Within DFT-r2SCAN, tetragonal RbTlIn2S4 (P4/mcc) is found to have a net spin moment of 0.0 Bohr magnetons per atom.